DFT results

- hydroxylated wurtzite ZnO(0001) (5.6 bridging OH/nm²), O atom (bonded to C, and to Zn of the surface; accepting an H bond from O) of intact adsorbed CO, adsorbate coverage of 0.92 per nm²: r²SCAN ΔSCF on r²SCAN+rVV10 geometries (remark: the slab has an unscreened polarization field; a bond of the surface opens) final-state (screening) part of the O 1s shift (relative to the substrate's own line) 0.72 eV